First-principles data

PtCu₂.₂₅Fe₀.₇₅ (space group Pm3̄m, No. 221), random solid solution / DFT (r2SCAN) / average magnitude of the local Pt spin moment (atomic spheres): 0.20 μ_B / average magnitude of the local Fe spin moment (atomic spheres): 3.23 μ_B / average magnitude of the local Cu spin moment (atomic spheres): 0.05 μ_B
Ca₂Pd₃Ge(101̄1) slab (space group R3̄m, No. 166), terminated by half a plane of Pd over Ca / DFT (r2SCAN) / specific surface energy: 1.1 J/m²
double perovskite Ba₂ScTaO₆, barium vacancy / r2SCAN with HSE06 band edges (remark: further charges may be stable) / transition level ε(2+/-) measured from the VBM: 0.20 eV / transition level ε(2+/-) measured down from the CBM: 4.46 eV / transition level ε(-/2-) measured from the VBM: 0.57 eV / transition level ε(-/2-) measured down from the CBM: 4.09 eV
TaFeAs(001) slab (space group Pnma, No. 62), terminated by Fe over As / DFT (r2SCAN) / workfunction: 4.1 eV
ZnBr₂ (space group I4₁/acd, No. 142), substitutional magnesium impurity at the zinc site, optimal growth conditions for forming the defect / r2SCAN+rVV10 with HSE06 band edges (remark: further charges may be stable) / formation energy for EF in the middle of the band gap: 0.32 eV
LiMo₂SbO₈(201̄) slab (space group C2/c, No. 15), terminated by O over half a plane of Sb and 2 O, from the bulk band edges / DFT (r2SCAN) / ionization energy: 7.1 eV
α-Al₂O₃ (space group R3̄c, No. 167), oxygen vacancy adjacent to a substitutional silicon impurity at the aluminum site / hybrid DFT (HSE06) (remark: Si_Al–v_O can rearrange into a lower defect; some electrons of Si_Al(-2) may be the host's own) / binding energy Eb for Si_Al²⁻ + V_O⁰ -> (Si_Al-V_O)²⁻ (positive if bound): 2.61 eV
chalcopyrite InGaP₂ (space group I4̄2d, No. 122), gallium vacancy / r2SCAN with HSE06 band edges / free-to-bound emission linewidth at 300 K (hole capture in charge state -3): 0.20 eV
Mg3ZnO4 (space group Cm), (010) surface, ending in Mg3ZnO4 over Mg3ZnO4 / DFT (r2SCAN) / specific surface energy: 1.4 J/m²
C (space group Fd3̄m, No. 227), hydrogen interstitial adjacent to substitutional beryllium / hybrid DFT (HSE06) / binding energy Eb for Be_C⁻ + Hᵢ⁺ -> (Be_C-Hᵢ)⁰ (positive if bound): 3.74 eV / binding energy Eb for Be_C⁻ + Hᵢ⁰ -> (Be_C-Hᵢ)⁻ (positive if bound): 4.50 eV
Cd₀.₃₇₁Mg₀.₆₂₉Se (space group F4̄3m, No. 216), random solid solution / r2SCAN+rVV10 / formation energy per atom: -1.2 eV atom⁻¹
Ni₂B (space group I4/mcm, No. 140), dilute substitutional hafnium impurity at the nickel site / DFT (r2SCAN) / enthalpy of solution at saturation: 2.28 eV / solute misfit volume: 11.3 Å³ per solute atom
LaPdSnGe(010) slab (space group Cmcm, No. 63), terminated by Sn over La / DFT (r2SCAN) / workfunction: 4.6 eV
LiNb3O8 (space group P21/c), Li and Nb on each other's sites, charge: 0 / DFT (r2SCAN) / formation energy of a close antisite pair: 1.31 eV
BaB2S3O13 (space group Pnma), neutral O vacancy, site 4c at 0.05 0.25 0.96, O-rich / DFT (r2SCAN) / defect formation energy (no ionic relaxation): 2.57 eV / change in total magnetization: 0.0 μ_B
In4As3P (space group Pmm2), (010) surface, ending in InAs over InAs and InAs, from the bulk band edges / r2SCAN+rVV10 / ionization energy: 5.1 eV
La5Sb3Br (space group P63/mcm), (0001) surface, ending in La3Sb3 over La2Br and, on the other side, ending in La2Br over La3Sb3 / r2SCAN+rVV10 / average surface energy of the two slab faces: 0.93 J/m² / mean tensile surface stress averaged over in-plane directions: 0.7 N/m
Sr₂LaIr (space group Amm2, No. 38) / r2SCAN+rVV10 / E_exf: 48.9 meV/Å^2 / per-atom exfoliation energy: 205 meV per atom / monolayer density of states at the Fermi level: 0.61 per eV per atom / work function difference ΔΦ between the two faces of the monolayer: 0.11 eV / single-layer thickness (outermost atoms, center to center): 5.56 Å
beta-HfMo₂O₈ (space group C2/c, No. 15), Hf–Mo exchange defect, charge: 0 / DFT (r2SCAN) / formation energy of a close antisite pair: 3.09 eV
MnTa₄S₈ (space group P6₃/mmc, No. 194) / DFT (r2SCAN) / nearest-neighbour bond length d(Ta–S): 2.45 Å / nearest-neighbour bond length d(Mn–S): 2.52 Å
WCo₃ (space group P6̄m2, No. 187), neutral tungsten vacancy, at the W-rich extreme / DFT (r2SCAN) / formation enthalpy: 0.1 eV
Ba₂Ru₃O₉(110) slab (space group I23, No. 197), terminated by O over O and Ru / DFT (r2SCAN) / workfunction: 4.9 eV
fcc Ag, silver-vacancy-assisted migration of silver-site zirconium / DFT (r2SCAN) / 3D migration energy barrier Em: 0.65 eV / highest saddle-point energy for solute jumps: 0.65 eV / diffusion activation energy Q: 1.51 eV / formation energy of a vacancy: 0.86 eV / vacancy–solute binding energy (positive values indicate attraction): -0.01 eV
Ca₄AsPO (space group I4mm, No. 107), substitutional cobalt impurity at the calcium site, Wyckoff 4b, (x, y, z) = (0, 0.5, 0.17) / r2SCAN with HSE06 band edges (remark: further charges may be stable) / unpaired electron number in the q = 0 state: 3 / unpaired electron number in the q = -1 state: 2
double perovskite La₂ZnPtO₆, hydrogen interstitial / r2SCAN with HSE06 band edges / transition level ε(+/-) measured from the VBM: 2.35 eV / transition level ε(+/-) measured down from the CBM: 0.99 eV
wurtzite ZnS, sulfur-on-zinc antisite defect, optimal growth conditions for forming the defect / r2SCAN with HSE06 band edges / formation energy for EF in the middle of the band gap: 2.40 eV
Ho₂Al₃Si₂(001) slab (space group C2/m, No. 12), terminated by half a plane of Al over Al and Ho / DFT (r2SCAN) / workfunction: 4.4 eV
Mg2Si0.743Sn0.257 (space group Fm-3m), random alloy / DFT (r2SCAN) / atomic volume: 22 Å3/atom
ZrPtGa (space group P6̄2m, No. 189), neutral gallium vacancy, at the Ga-rich extreme / DFT (r2SCAN) (remark: Another defect let the crystal relax to a form that is 8 meV per atom lower, so the crystal may be unstable, though in a metal so small a gain may come from the sampling of k-points) / formation enthalpy: 2.5 eV
LaS₂(201) slab (space group Pnma, No. 62), terminated by S over S and 2 S, from the bulk band edges / DFT (r2SCAN) / electron affinity: 3.9 eV
ferroelectric LiNbO₃, substitutional fluorine impurity at the oxygen site / hybrid DFT (HSE06) (remark: further charges may be stable) / free-to-bound emission linewidth at 300 K (hole capture in charge state 0): 0.68 eV
BaSrO₂ (space group R3̄m, No. 166), substitutional thulium impurity at the strontium site / hybrid DFT (HSE06) (remark: 4f levels left out) / transition level ε(+/0) measured from the VBM: 4.00 eV / donor ionization energy (+/0): 0.00 eV